DFT results

## zinc blende cadmium(II) telluride [F-43m, cubic], pair made of substitutional As on the Te site and substitutional P on the Te site, q = +2, point group C1
RPBE at r2SCAN's lattice results
remark: the defect has a further local mode, which wasn't calculated
P–As bond length at the defect (64-site supercell, single k-point): 2.351 Å